DFT-r2SCAN gives the (001) surface of RbCrO3Cl (space group P21/c) (ending in O over O, from the bulk band edges) an electron affinity of 4.58 eV. DFT-r2SCAN predicts that a neutral missing S atom in chalcopyrite AgInS2 (S-rich) has a defect formation energy without geometry optimisation of 3.16 eV and a total moment difference (final − initial) of 0.0 Bohr magnetons. DFT-r2SCAN predicts that CoGe (011) (space group Pnma) (Ge-terminated, with Co beneath, from the bulk band edges) has an E_vac − E_VBM of 4.44 eV. DFT-HSE06 predicts that ZnGaAlTe4 (001) (space group I-4) (terminated by a half-occupied layer of Ga, with 2 Te beneath, from the bulk band edges) has an electron affinity of 3.46 eV. r²SCAN+rVV10 predicts that PaSiBr (space group R-3m) has an E_exfol of 15.5 meV/Å², a layer exfoliation energy (ΔE_exf) of 36 meV atom⁻¹, a single-layer electronic density of states at the Fermi energy of 0.49 per eV per atom, a work function of the layer of 4.05 eV and a net magnetic moment of the monolayer of 1.07 μB per formula unit. DFT-HSE06 predicts that Mg substituting for Al next to S substituting for N in wurtzite AlN has a binding energy Eb for (Mg_Al–S_N)^{+1} formed from Mg_Al^{0} + S_N^{+1} (isolated defects minus complex) of 0.35 eV and a binding energy Eb for (Mg_Al–S_N)^{0} formed from Mg_Al^{-1} + S_N^{+1} (isolated defects minus complex) of 0.74 eV. r²SCAN with HSE06 band edges gives S on N's site in YSi3N5 (space group P212121) (site 4a at 0.18 0.7 0.7) a ZPL (h⁺ capture at q = -1) of 3.78 eV, a reorganization energy for hole capture by the q = -1 defect of 1.17 eV, a mean phonon energy of the q → q + 1 hole-capture transition with q = -1 of 62 meV, a lower bound on the Huang–Rhys factor S for hole capture in charge state -1 of 18.9, a classical activation energy for non-radiative capture of a hole by the defect with charge -1 of 1.46 eV and a PL peak position for radiative hole capture by the -1 charge state of 2.61 eV. DFT-r2SCAN gives a random alloy of Co0.5Fe0.5B (space group Pnma) a cell volume per atom of 7.8 Å³/atom. r²SCAN+U gives 6H-Ba3Cr2WO9 (10-12) (space group P63/mmc) (terminated by Ba (out of BaO2), with a half-occupied layer of Ba, 2 O (out of BaO2), Cr, 2 O, O, Ba, Cr2W2O8, Ba, O, 2 O, Cr and BaO2 beneath) a calculated surface gap of 1.47 eV. DFT-r2SCAN predicts that krieselite (Al2GeO4F2) has a formation energy from the elements of -3.04 eV per atom. DFT-HSE06 predicts that N substituting for As next to a missing As atom in zinc-blende GaAs (remark: N_As–v_As can rearrange into a lower defect) has a total magnetization for charge state q = +3 of 0 Bohr magnetons, a total magnetization for charge state q = +1 of 0 Bohr magnetons and a total magnetization for charge state q = -1 of 0 Bohr magnetons. r²SCAN+U predicts that the (001) surface of CaV2O4 (space group P21/c) (ending in Ca over O, from the bulk band edges) has an E_vac − E_VBM of 2.85 eV.